Simulation summary

Task: estimate the AMSET, without screening, in r²SCAN with spin-orbit coupling result for tetradymite (Bi2Te2S) in R-3m (temperature: 600, carriers: holes, doping: 19).
Answer: p-type Seebeck coefficient S (10¹⁹ cm⁻³, 600 K, AMSET) 154 uV/K